Simulation summary

We ran r²SCAN on rhombohedral Al5 As4 Ga3 N4 (R3m) and found that its formation energy is -0.53 eV/atom. When tetragonal Ca1 Li2 Si1 Te4 (I-42m) is calculated with GGA-PBEsol, the elastic Debye temperature is 166.0 K.